Simulation summary

r2SCAN+U gives monoclinic NiCsO₂ (C2/c) an electron DOS mass mde of 25 m0, a Nc at 300 K of 3.2e+21 cm⁻³, a splitting between the lowest CB and the next like-spin CB of 0.01 eV, a hole effective mass mp* of 6.2 m0, an effective hole mass for density of states calculations of 12 m0 and an effective valence band density of states (300 K) of 1.1e+21 cm⁻³. r2SCAN+rVV10 predicts that rhombohedral AuBa₂As (R3m) has a conduction-band effective mass of 0.46 m0. DFT (r2SCAN) predicts that monoclinic CuYCaSe₃ (P2₁/m) has a n(Y 4d) per atom summed over filled states of 1.9, a n(Cu 3d) per atom summed over filled states of 9.8, a copper 3d band centre (filled states only, valence band top at zero) of -2.12 eV, a n(Se 4p) per atom summed over filled states of 5.0 and a selenium 4p band centre (filled states only, valence band top at zero) of -3.07 eV. DFT (r2SCAN) predicts that orthorhombic Ga₃IrBa (Imma) has an imaginary dielectric function ε2 (interband only) at 0.5 eV of 19, an imaginary dielectric function ε2 (interband only) at 0.75 eV of 18, an imaginary dielectric function ε2 (interband only) at 1 eV of 22, an imaginary dielectric function ε2 (interband only) at 1.25 eV of 20, an imaginary dielectric function ε2 (interband only) at 1.5 eV of 23 and an imaginary dielectric function ε2 (interband only) at 2 eV of 21. r2SCAN+rVV10 gives Rb2SrNpTe4 (P2/m) a conduction-band effective mass of 5.50 m0. DFT (r2SCAN) gives orthorhombic Rh₂GeAs (Pmc2₁) a magnitude of CQ(As) of 62.6 MHz and a highest As NQR frequency of 35.3 MHz. DFT (r2SCAN) predicts that hexagonal PtMg₃ (P6₃cm) has a density of states at the Fermi level of 0.46 per eV per atom. r2SCAN+rVV10 gives monoclinic AgBa₆I₅ (C2/m) a magnetic moment of 0.00 μB per atom.